With G0W0@r²SCAN, we obtain for TlIn2B3O9 in P-3c1, #165 a computed band gap by G0W0 of 4.18 eV. Calculations on VTa2Ba2KO9 in P-3m1, #164 with r2SCAN meta-GGA yield a shear modulus of 90 GPa and a Young's modulus of 230 GPa. With r2SCAN meta-GGA, we obtain for MnB3 in C2/m, #12 a lead of parallel spins over the best other order of -111 meV per magnetic atom. Calculations on an interstitial H atom in antifluorite SnMg2 in Fm-3m, #225 with r2SCAN meta-GGA (remark: may include the filling of a band) yield a binding energy of one added H atom of -1.07 eV. With r2SCAN meta-GGA, we obtain for Ni3Ge2 in P63/mcm, #193 a volume of 13 Å³/atom. Calculations on Zr2Hf2CsN5 in R-3m, #166 with r²SCAN+rVV10, for its lowest face yield a work function of 2.26 eV. With r²SCAN+rVV10, we obtain for SnInF7 in P21, #4 a volume of 13 Å³/atom. Calculations on the (111) Ca2LiSi3 surface in Fmmm, #69 with RPBE yield an adsorption energy of N by RPBE of -0.59 eV. With r2SCAN meta-GGA, we obtain for La2HfN2S2 in I41/acd a bulk modulus of 105 GPa. With r2SCAN meta-GGA, we obtain for BiPt2Y2Pr2Ca in I-42m, #121 a bulk modulus of 58 GPa. Calculations on BeTe in P42/mnm with r²SCAN+rVV10 yield a formation energy of -0.4 eV/atom. Calculations on the neutral Ga vacancy in Ga3Li3As4O12 in P21212, #18 with r2SCAN meta-GGA yield a change of the net moment by a vacancy of 1 μB. Calculations on Ir2Co in P63/mmc, #194 with DFT-LDA yield a largest atomic moment of 1.43 μB, a magnetisation of 0.00 T, a size of the spin polarisation at Fermi level of 0.00 % and a lead of parallel spins over the best other order of -36 meV per magnetic atom. Calculations on Rh2MgS4 in Fd-3m, #227 with r²SCAN+rVV10 yield a bulk modulus of 111 GPa. Calculations on ScS in P63/mmc with r²SCAN+rVV10 yield a density of 3.58 g/cm³, a cohesive energy of 5.75 eV/atom and a states at Fermi level of 0.538 per eV per atom. In experiments on ScS (Fm-3m), the density is 3.59 g/cm³ (pycnometry). Calculations on Ba5Ag2As2S in C2/m with r²SCAN+rVV10 yield a computed band gap of 0.8 eV. With r²SCAN+rVV10, we obtain for Be4CdTe5 in Pmn21, #31 a density of 5.34 g/cm³, an energy above competing phases of 34 meV/atom and a cohesive energy of 3.38 eV/atom. Calculations on Ga7TcSi7O28P in P1, #1 with r2SCAN meta-GGA yield a formation energy of -2.4 eV/atom. With r²SCAN+rVV10, we obtain for SnRa3Si3Se in C2/m, #12 a magnetic moment of 0.0 μB/atom. With derived from HSE06, and from the study of doping limits (r²SCAN+rVV10, against HSE06's band edges), we obtain for Al3SbTe3 in Pmn21, #31 a span between the two doping limits of 0.70 eV. With r2SCAN meta-GGA, we obtain for Th2LaC6 in C2/c, #15 a volume of 16 Å³/atom. Calculations on Be36Cu8Pt4H in P1, #1 (spin polarization neglected) with r2SCAN meta-GGA yield a formation energy of -0.2 eV/atom. Calculations on Sr4As2O in P4/nmm, #129 with HSE06 hybrid DFT yield a computed least direct gap of 1.67 eV. Calculations on VLi2S2 in P-3m1, #164 with r2SCAN meta-GGA yield a density of 2.79 g/cm³, an energy above competing phases of 73 meV/atom and a cohesive energy of 4.11 eV/atom.